Q: What does r2SCAN+rVV10 give for a self-trapped electron polaron in ICl3 (iodine trichloride) in P21/c, No. 14?
A: The trapping energy is 0.67 eV, the level below conduction band is 1.63 eV, the distortion energy is 0.96 eV and the hopping barrier is 0.38 eV.

Task: estimate the r2SCAN+rVV10 result for a self-localized hole in orthorhombic bismuth selenide (remark: no self-trapped carrier was found).
Answer: trapping energy 0.00 eV

Task: estimate the r²SCAN result for a self-localized hole in marcasite-type osmium ditelluride (remark: no self-trapped carrier was found).
Answer: trapping energy 0.00 eV

Q: What does r²SCAN give for a self-localized hole in Ag1 Cd1 Cu1 S4 Si1 in I-4, No. 82 (remark: no self-trapped carrier was found)?
A: The trapping energy is 0.00 eV.

Task: estimate the r²SCAN result for a self-trapped hole in CeHf3O8 in P1.
Answer: trapping energy 0.57 eV, level above valence band 1.48 eV, distortion energy 0.91 eV and hopping barrier 0.31 eV

Q: What does r²SCAN give for a self-localized hole in Cu1 In1 O8 W2 in C2/c, No. 15 (remark: no self-trapped carrier was found)?
A: The trapping energy is 0.00 eV.

Q: What does r²SCAN give for a self-trapped electron polaron in As2 O9 Zn4 in P21/c, No. 14 (remark: no self-trapped carrier was found)?
A: The trapping energy is 0.00 eV.

Task: estimate the r²SCAN result for a self-trapped electron polaron in YP5 (yttrium pentaphosphide) in P21/m, No. 11 (remark: no self-trapped carrier was found).
Answer: trapping energy 0.00 eV

Q: What does r2SCAN+rVV10 give for a self-trapped electron polaron in 2H-tungsten ditelluride (remark: no self-trapped carrier was found)?
A: The trapping energy is 0.00 eV.

Q: What does r²SCAN give for a self-localized hole in Mg1 O6 Pd2 Pt1 in Cmmm, No. 65 (remark: no self-trapped carrier was found)?
A: The trapping energy is 0.00 eV.

Q: What does r²SCAN give for a self-localized hole in BaS2O7 (barium pyrosulfate) in P-1, No. 2?
A: The trapping energy is 1.37 eV, the level above valence band is 3.38 eV and the distortion energy is 2.01 eV.

Q: What does r2SCAN+rVV10 give for a self-localized hole in As4 Ga2 Mg1 Sn1 in I-42m, No. 121 (remark: no self-trapped carrier was found)?
A: The trapping energy is 0.00 eV.

Q: What does r²SCAN give for a self-localized hole in SrLaGaO4 (strontium lanthanum gallate) in I4mm, No. 107?
A: The trapping energy is 0.59 eV, the level above valence band is 1.53 eV, the distortion energy is 0.94 eV and the hopping barrier is 0.18 eV.

Q: What does r²SCAN give for a self-localized hole in tetragonal scheelite lutetium niobate?
A: The trapping energy is 0.35 eV, the level above valence band is 1.39 eV, the distortion energy is 1.04 eV and the hopping barrier is 0.07 eV.

Task: estimate the r²SCAN result for a self-localized hole in hexagonal barium titanate (remark: The perfect crystal gains by a distortion that a defect or a carrier set off in another calculation, so it is probably unstable at 0 K, and these numbers are for the undistorted form).
Answer: trapping energy 0.63 eV, level above valence band 1.86 eV and distortion energy 1.23 eV

Task: estimate the r²SCAN result for a self-localized hole in In1 P1 S4 in I-4, No. 82.
Answer: trapping energy 0.07 eV, level above valence band 0.85 eV and distortion energy 0.78 eV

Task: estimate the r²SCAN result for a self-localized hole in Dy1 P1 S4 in I41/acd, No. 142.
Answer: trapping energy 0.19 eV, level above valence band 0.92 eV and distortion energy 0.73 eV

Q: What does r²SCAN give for a self-trapped electron polaron in Cu1 Hf1 In1 S4 in Imma, No. 74 (remark: no self-trapped carrier was found)?
A: The trapping energy is 0.00 eV.

Task: estimate the r²SCAN result for a self-trapped electron polaron in CuAu-ordered Ga0.5Al0.5As (remark: no self-trapped carrier was found).
Answer: trapping energy 0.00 eV

Q: What does r2SCAN+rVV10 give for a self-localized hole in Ag1 Al1 Hg2 Te4 in I-42m, No. 121 (remark: no self-trapped carrier was found)?
A: The trapping energy is 0.00 eV.

Q: What does r²SCAN give for a self-trapped hole in Li2GeF6 in P42/mnm?
A: The trapping energy is 1.67 eV, the level above valence band is 4.31 eV, the distortion energy is 2.64 eV and the hopping barrier is 0.84 eV.

Q: What does r2SCAN+rVV10 give for a self-localized hole in Ba3 P4 Sn2 in P21/c, No. 14 (remark: no self-trapped carrier was found)?
A: The trapping energy is 0.00 eV.

Task: estimate the r²SCAN result for a self-trapped hole in BaMgAsF in P4/nmm (remark: no self-trapped carrier was found).
Answer: trapping energy 0.00 eV

Task: estimate the r²SCAN result for a self-trapped electron polaron in gamma-bismuth triborate in P21/c, No. 14.
Answer: trapping energy 0.72 eV, level below conduction band 2.01 eV and distortion energy 1.29 eV